Calculated properties

Task: estimate the HSE03 result for SrCu2In5 in C2/m, #12.
Answer: calculated band gap 0.00 eV

Task: estimate the MACE-MPA-0 (machine-learned potential) result for NbPt in P4/mmm, #123.
Answer: shear modulus (Hill average) 108.8 GPa, Young's modulus (Hill average) 284.0 GPa, elastic constant C11 411.9 GPa, elastic constant C12 142.5 GPa, elastic constant C13 165.6 GPa and elastic constant C33 416.9 GPa

Task: estimate the hybrid DFT (HSE06) result for PbCuAgGeS3Se in P1, #1.
Answer: volume 23.4 Å³/atom

Q: What does rMS-RPBEl give for Sr2BeAs2 in Cmc2_1, #36?
A: The formation energy is -0.91 eV/atom.

Q: What does DFT (LDA) give for Ta5Ru3 in P4/mmm, #123?
A: The formation energy is -0.23 eV/atom.

Q: What does DFT-PBEsol give for ZnIn2 in I4/mcm?
A: The lowest optical phonon at the zone centre (negative if imaginary) is 53.35 cm⁻¹, the resistivity from phonons at 300 K (in the basal plane) is 10.07 μΩ cm, the resistivity from phonons at 300 K (along c) is 9.345 μΩ cm, the electron-phonon coupling constant λ is 0.699 and the electrons' mean free path at 300 K is 9.436 nm.

Q: What does GLLB-SC give for AgAlS2 in R-3m, #166 (-3.6% uniaxial strain along [1-100], other dimensions held)?
A: The calculated smallest direct gap is 2.933 eV.
In the lab, unstrained AgAlS2 (chalcopyrite, I-42d) shows a band gap of 3.13 eV.

Task: estimate the PET-OMat-S (machine-learned potential) result for InGaPSb in Pmm2, #25.
Answer: volume 28.1 Å³/atom